Calculated properties

At the r2SCAN+U level, orthorhombic RbUWO6 (space group Imma) shows a nearest neighbours (W–O) of 1.91 Å, a nearest neighbours (U–O) of 2.12 Å and a nearest neighbours (Rb–O) of 3.26 Å.
At the r2SCAN meta-GGA level, rhombohedral Ag2Al3 (space group R-3m) shows a nearest neighbours (Al–Al) of 2.76 Å and a nearest neighbours (Ag–Al) of 2.77 Å.